Calculated properties

When Bi substituting for Mo in BaMo6S8 (R-3) (8.33% Bi) is calculated with r2SCAN, the lattice constant a is 9.512 Å, the lattice constant c is 11.99 Å, the mean distance from the doped site to its 9 nearest neighbours is 2.952 Å and the change in volume per atom is 3.974 %.